According to LDA, orthorhombic CsTlSnCl₅Br (Imm2, no. 44) has an E_f of -1.43 eV per atom.